Calculated properties

transition-state theory on optB88-vdW//r²SCAN+rVV10 run on clean (110) surface of molybdenum, MoO2Cl2 adsorbed on a full inhibitor layer of 3-hexyne (bound by hexyne → C6H9* + ½ H2; 3.3 per nm²), lateral cell area: 1.54 nm² (remark: not checked against measurements; the adsorbed precursor is ionized, so this holds only at about one per cell; with estimated vibrations) finished: Ea(molecular desorption, 400 °C) in the Arrhenius rate law = 0.59 eV, log10 of the first-order rate constant for molecular desorption in s⁻¹ at 250 °C = 10.7, log10 of the first-order rate constant for molecular desorption in s⁻¹ at 400 °C = 12.0, log10 of the first-order rate constant for molecular desorption in s⁻¹ at 550 °C = 12.8
rev-vdW-DF2 on r²SCAN+rVV10 geometries run on single magnesium atom on free-standing graphene with a divacancy whose 4 rim carbons each carry one H (remark: not checked against measurements) finished: permeation barrier across the sheet, referenced to the landing site = 1.74 eV
transition-state theory with Eckart tunneling on ωB97M-V//ωB97X-D3(BJ) run on gas-phase oxidative addition Ir(acac)(CO) + N2H4 → Ir(acac)(NH2)2(CO), acac: acetylacetonate (remark: this method missed its lab check on rates; spin-contaminated; may be far slower at low pressure) finished: log10 of the per-collision reaction probability at 100 °C in the high-pressure limit = -6.9, log10 of the per-collision reaction probability at 200 °C in the high-pressure limit = -6.6, log10 of the per-collision reaction probability at 300 °C in the high-pressure limit = -6.3, log10 of the per-collision reaction probability at 400 °C in the high-pressure limit = -6.1
r²SCAN+rVV10 run on amorphous HfO2 with 6.7 OH/nm², inhibitor layer of 1,2-ethanedithiol (bound by ethanedithiol + OH* → C2H5S2* + H2O), surface cell area 1.19 nm², 0.8 molecules nm⁻² (remark: one patch of a glass that a learned potential made) finished: mean surface-adsorbate S-Hf bond length = 2.78 Å, mean fragment charge (Bader) for the largest adsorbed piece of a molecule = -0.62 e, shift in the slab cell's dipole moment on inhibitor coverage, relative to the uninhibited surface (positive end towards vacuum counted as positive) = 0.07 e Å
r²SCAN+rVV10 run on bare Cu(111), bis(ethylcyclopentadienyl)ruthenium adsorbed on a full inhibitor layer of acetylacetone (enol) (bound by Hacac → C5H7O2* + ½ H2; 2.7 per nm²), 1.48 nm² cell (remark: not checked against measurements) finished: adsorption energy of the intact molecule, negative when bound = -0.71 eV
transition-state theory on r²SCAN+rVV10 run on bare Ru(0001), N,N-dimethylaniline adsorbed, 1.01 nm² cell finished: Ea(molecular desorption, 250 °C) in the Arrhenius rate law = 3.62 eV, log10 of the pre-exponential factor for molecular desorption in s⁻¹ at 250 °C = 20.0, log10 of the first-order rate constant for molecular desorption in s⁻¹ at 150 °C = -23.2, log10 of the first-order rate constant for molecular desorption in s⁻¹ at 250 °C = -14.9, log10 of the first-order rate constant for molecular desorption in s⁻¹ at 350 °C = -9.3, log10 of the first-order rate constant for molecular desorption in s⁻¹ at 450 °C = -5.3
HSE06 on r²SCAN geometries run on a-InGaZnO4 (low density, 4.75 g/cc), H atom (neighbours Ga at 1.57 Å (which has 3 O), In at 2.28 Å (4 O); nearest O at 2.45 and 2.66 Å) at interstitial H (charge -1; as H on metal; nearest metals Ga at 1.6 Å, In at 2.3 Å, Zn at 2.7 Å, Ga at 3.0 Å and Ga at 3.0 Å) (remark: such values missed their lab check, which had only other elements; a learned potential made the glass; usually not the lowest form at this charge; includes a lasting rearrangement of the glass) finished: ²H C_Q = 0.070 MHz, η (EFG) = 0.17
r²SCAN+rVV10 run on In-substituted AlN in the zinc blende structure, with an In cation site fraction of 8.33%, stress-free, Al44In4N48 SQS supercell, one configuration (remark: not checked against measurements) finished: ΔE vs. wurtzite (B4) = 39.9 meV per formula unit
HSE06 run on Si, V_{Si}–F_{i} pair, charge -1, spin 1, about C3v symmetry, nucleus: Si with 4 Si at 2.36 to 2.37 Å, 3.91 Å from the atom with the most spin, mean of 6 alike finished: atomic spin population (Voronoi partitioning) = 0.028 electrons, l = 0 projected spin population in the atom's PAW sphere = 0.003 electrons, site-projected net spin of p character (PAW sphere) = 0.009 electrons, integrated d spin density inside the atomic PAW sphere = 0.001 electrons
HSE06 run on gadolinium-doped wurtzite Al0.75Sc0.25N (4.17% of cation sites), 0 GPa, Al34Sc12Gd2N48 quasirandom supercell, single configuration, one polar domain (remark: not checked against measurements) finished: C11 = 314 GPa, C12 = 144 GPa, C13 = 128 GPa, C33 = 241 GPa, C44 = 101 GPa
r²SCAN+rVV10 run on heterostructure of monolayer WS2 on polar monolayer CuBiP2S6, 2×2 on 1×1 cells, the polar layer strained to fit (remark: not checked against measurements) finished: CuBiP2S6 layer strain (biaxial) = 1.55 %, magnitude of the electrostatic potential step across a lone CuBiP2S6 layer on this lattice = 0.278 V, WS2 layer strain (biaxial) = 0.00 %
transition-state theory on rev-vdW-DF2//r²SCAN+rVV10 run on amorphous SiO2 with 4.1 OH per nm², reaction O-H* + HfCl4 → O-HfCl3* + HCl at a full inhibitor layer of bis(dimethylamino)dimethylsilane (bound by SiMe2(NMe2)2 + H* → SiC4H12N* + C2H7N; 2.1 per nm²), less one molecule per cell,, 1.45 nm² cell, gas at 10 Pa (remark: not checked against measurements; an unconfirmed saddle; one patch of a glass that a learned potential made; the reference layer relaxed to a lower form; the slab has a lower form; with estimated vibrations) finished: activation energy for reaction out of the adsorbed state from the Arrhenius equation at 250 °C = 0.61 eV, lg(k/s⁻¹) for the reaction starting from the adsorbed state, 250 °C = 7.2, log10 of the probability of reaction per gas-surface collision at 250 °C = -2.8
RPBE//r²SCAN+rVV10 run on fluorinated (0001)-oriented alpha-phase Al2O3, fluorine areal density 10.2×10¹⁴ cm⁻², reaction Al* + 3 F* + 3 Hacac(g) → Al vacancy + Al(acac)3(g) + 3 HF(g) at a top Al atom (originally bonded to 3 F and 3 O), for a reconstructed variant of the surface, lateral cell area 1.37 nm² (remark: r2SCAN+rVV10 missed its lab check on which materials etch; the starting site has a lower form; the surface has many rebuilt forms, and lower ones may exist) finished: overall reaction energy per atom removed = 2.64 eV
BEEF-vdW on rescaled rev-vdW-DF2 geometries run on IrSi(011) slab with one Pt atom substituted at the Ir site 0.6 Å below its Si-terminated surface, b < a < c setting (remark: the same calculation in rev-vdW-DF2 missed its lab check on pure metals) finished: ΔE_sub (Pt from Pt(s), Ir to Ir(s)) = -0.33 eV, ΔE_seg (this site minus the equivalent site at 3.5 Å depth) = -0.17 eV
ωB97M-V/SMD//B3LYP-D4 with no outer waters run on aqueous species In(NH2OH)(H2O)5³⁺, octahedral, singlet, ligand bound by 1 O on N, protonated at amine N; ligand, in any protonation state: hydroxylamine finished: Wiberg bond order from In to the ligand's O on N = 0.47, lowest Wiberg index between indium and an aqua ligand = 0.29, WBI_max(In–OH₂) = 0.32
transition-state theory with Eckart tunneling on PW6B95-D3(BJ)//ωB97X-D3(BJ) run on SiBr4 + Zn(C2H5)2 → SiBr3CH2CH3 + Zn(C2H5)Br (gas-phase ligand exchange) (remark: not checked against measurements) finished: log₁₀[k∞(100 °C)/(cm³ molec⁻¹ s⁻¹)] = -25.8, log₁₀[k∞(200 °C)/(cm³ molec⁻¹ s⁻¹)] = -23.6, log₁₀[k∞(300 °C)/(cm³ molec⁻¹ s⁻¹)] = -22.2, log₁₀[k∞(400 °C)/(cm³ molec⁻¹ s⁻¹)] = -21.2
HSE06 run on beta-Si3N4, Ge_{Si}–H_{i} pair, charge state 0, total spin 1/2, point group approx. Cs (remark: this charge is never the stable one) finished: combined contribution of all germanium atoms to the net spin magnetisation = 0.52 electrons, combined contribution of all hydrogen atoms to the net spin magnetisation = 0.00 electrons, combined contribution of all nitrogen atoms to the net spin magnetisation = 0.46 electrons, combined contribution of all silicon atoms to the net spin magnetisation = 0.02 electrons
r²SCAN+rVV10 run on SiMe3Cl adsorbed on TiN(111), with a full layer of O in the places of the next N, and H on one O in three, associative (non-dissociative) adsorption at 1.08 nm⁻² (remark: an idealized termination) finished: slab deformation energy = 0.01 eV, ΔE_def of the adsorbate = 0.02 eV, interaction energy between the distorted adsorbate and distorted surface = -0.63 eV, adsorption energy contribution from nonlocal vdW correlation = -0.34 eV
r²SCAN + SOC + Boltzmann transport with a constant mean free path run on CuZr2S4 in Fd-3m, r2SCAN structure (remark: the same calculation in r2SCAN missed its lab check) finished: apparent charge-carrier density from the modulus of the mean Hall constant at 295 K = 0.763 ×10²² cm⁻³, Hall mobility μH at 295 K per nanometer of mean free path = 3.71 cm² V⁻¹ s⁻¹
harmonic transition-state theory on rev-vdW-DF2 run on SiCl2OH(a) → SiCl2(a) + OH(a) on the (110) face of CsCl-prototype RuSi terminated by both Ru and Si (remark: this method missed its lab check on barriers) finished: log10(k1/s⁻¹), forward step, T = 200 °C = 1.9, log10(k1/s⁻¹), forward step, T = 300 °C = 3.8, log10(k1/s⁻¹), forward step, T = 400 °C = 5.2, log₁₀(k_−1/s⁻¹), reverse step, per site with θ = 1 for each reacting adsorbate, T = 300 °C = 10.0
B2GP-PLYP-D3(BJ)//ωB97X-D3(BJ) run on reaction RhI(CO)3(g) → Rh(CO)3(g) + I(g) (remark: not checked against measurements) finished: bond dissociation energy D_0 = 2.75 eV
optB88-vdW//rev-vdW-DF2 run on the reaction NH3* → NH2* + H* on Rh(111) precovered with 7.9 NH per nm², 1.01 nm² cell (remark: not checked against measurements; the layer rearranges into a higher form than its reference, and a lower one may exist) finished: surface reaction energy ΔE, each adsorbate in its own cell = 0.93 eV
ωB97M-V//ωB97X-D3(BJ) run on gaseous CoCl(OH), name: chloro(hydroxo)cobalt finished: Co 3d character of the excess-electron orbital in the relaxed anion = 94 %, excess-electron orbital RMS radius (optimised anion) = 0.9 Å
r2SCAN run on Cl at an interstitial site in amorphous Ga-Zn oxide (Ga:Zn = 1:2 at. ratio), three-coordinate chloride site when q = -1, r(Zn–Cl) = 2.41, 2.42 and 2.47 Å, EC − EF = 0, ½Cl2 reference state (remark: a learned potential made the glass; not checked against measurements; one site in one model) finished: defect formation energy E^f[X^q] for q = -1 = -1.83 eV
r²SCAN on r²SCAN+rVV10 geometries run on bare CoSi2(111), ending in a Si-Co-Si trilayer, reacted ZrCl4 (split into Cl3Zr (on Co and Si) and Cl (on Co and Si)), coverage 0.91 per nm² (remark: other products may be lower) finished: adsorbate-modified work function = 5.34 eV
HSE06 run on interstitial oxygen near the interface between amorphous Al2O3 and the underlying amorphous InGa3Zn2O8, within amorphous InGa3Zn2O8, 1.6 Å off interface 2, attached to 1 O in charge state q = +2, to 2 Ga and 1 Zn in charge state q = -2 (remark: one site in one model) finished: spin-only total magnetic moment of the supercell, charge state +1 = 1 μB, nearest-neighbour distance of the O atom (O–O), q = +1 = 1.3 Å, atomic charge of O in the intrinsic atomic orbital basis, charge state +1 = -0.19 e, maximum on-site spin moment from Hirshfeld partitioning, on O, charge state +1 = 0.46 μB
r²SCAN+rVV10//rev-vdW-DF2 run on C2 adsorbed on Si-terminated Mo5Si3(110) (remark: the same calculation in rev-vdW-DF2 missed its lab check) finished: energy of formation from CH4(g) and H2(g) = 4.61 eV
scalar-relativistic PBE0 run on single gas-phase pair of neutral Cs and Hf atoms, lowest state found, impact parameter b = 0, vs. Ecm (remark: not checked against measurements) finished: minimum interatomic separation R_min in a collision at 300 eV = 1.009 Å, minimum interatomic separation R_min in a collision at 1000 eV = 0.749 Å, minimum interatomic separation R_min in a collision at 3000 eV = 0.552 Å
transition-state theory with Eckart tunneling on PW6B95-D3(BJ)//ωB97X-D3(BJ) run on gas-phase abstraction from SiH2Cl2 by atomic oxygen to form SiHCl2 and OH finished: log₁₀[k∞(100 °C)/(cm³ molec⁻¹ s⁻¹)] = -10.7, log₁₀[k∞(200 °C)/(cm³ molec⁻¹ s⁻¹)] = -10.8, log₁₀[k∞(300 °C)/(cm³ molec⁻¹ s⁻¹)] = -10.9, log₁₀[k∞(400 °C)/(cm³ molec⁻¹ s⁻¹)] = -10.9
rev-vdW-DF2 run on decomposition of surface-bound SiH3SiH to surface-bound SiH3 and SiH on silicon-terminated tetragonal WSi2(112) (remark: not checked against measurements) finished: surface reaction energy ΔE, each adsorbate in its own cell = -0.30 eV
HSE06 on r²SCAN geometries run on amorphous oxide with a metal composition of In:Ga:Zn = 2:3:1, In atom (neighbours O at 2.12, 2.16, 2.20, 2.27 and 2.45 Å; nearest metal Ga at 3.15 Å; 2.01 Å from the defect) with the most spin in its sphere at an O vacancy (charge +1; the missing O was bonded to 2 In and 2 Ga; nearest metals In at 2.0 Å, In at 2.4 Å, Ga at 2.4 Å, Ga at 2.7 Å and Zn at 3.1 Å) (remark: a learned potential made the glass; it may ionize in a larger cell; this form is never the stable one in HSE06) finished: site-projected s spin magnetisation (PAW sphere) = 0.120 electrons, spin-up minus spin-down p occupancy of the atom's PAW sphere = 0.063 electrons, d contribution to the atomic spin moment inside the PAW sphere = 0.007 electrons
r2SCAN run on TiSi2 in Fddd, B bound to the Si vacancy, B coordinated by 3 Si and 3 Ti (remark: not checked against measurements) finished: binding energy Eb between the vacancy and the B interstitial (zero-point vibrations omitted, positive if binding is favourable) = 1.29 eV, ZPE-corrected binding energy of interstitial boron to the vacancy (positive for attraction) = 1.31 eV